With PET-OMat-S (machine-learned potential), we obtain for BiCu2Sn [No. 187] a shear modulus (Hill average) of 27.67 GPa, a Young's modulus (Hill average) of 73.68 GPa, an elastic constant C11 of 104.9 GPa, an elastic constant C12 of 63.05 GPa, an elastic constant C13 of 52.07 GPa and an elastic constant C33 of 110.9 GPa.

With PBE, we obtain for Al3AsP2 [No. 156] (+0.8% (0001) biaxial strain) a hole mass (harmonic mean over directions) of 0.304 m_e, an energy relative to the unstrained cell of 1.436 meV/atom and a mean in-plane stress, positive in tension of 1.351 GPa.

With r2SCAN, we obtain for Co3PtRuSi10 [No. 8] (under an applied pressure of 12 GPa) a volume of 13 Å³ per atom.

Calculations on rock-salt TaC [Fm-3m] with PBE (remark: without LO-TO splitting) yield a highest zone-center phonon frequency of 549 cm⁻¹.